DFT results

[r2SCAN] interstitially dissolved F at the (011) twin boundary in NiSi of MnP type, one segregated atom for every 0.66 nm² of boundary (remark: not checked against measurements): segregation energy for the energetically preferred site, interstitial solute in bulk NiSi as reference (negative = stable segregation) = -0.55 eV